Formula & Space group & System & Method & Substitution energy [eV] \\
\hline
Sr3RhN3 & P63/m & In substituting for Rh, 1 in 4 & hybrid DFT (HSE06) & 0.81 \\